DFT results

Task: estimate the MACE-MPA-0 (machine-learned potential) result for SrNiAuCd (space group R3m).
Answer: bulk modulus B<sub>0</sub> 47 GPa

Q: What does EAM (force field) give for TaTi2Co9 (space group P-3m1)?
A: The bulk modulus B<sub>0</sub> is 171 GPa.

Task: estimate the PET-OMAD-S (machine-learned potential) result for tetragonal CaZr<sub>2</sub>Ir<sub>2</sub> (space group I4/mmm, No. 139) (biaxial ε<sub>∥</sub> = -1.5%, (001) plane).
Answer: volume per atom 22 A^3/atom

Task: estimate the PET-MAD-S 1.6 (machine-learned potential) result for trigonal ordered In<sub>0.25</sub>Ga<sub>0.75</sub>P<sub>0.75</sub>As<sub>0.25</sub> (space group P3m1, No. 156).
Answer: volume per atom 22 A^3/atom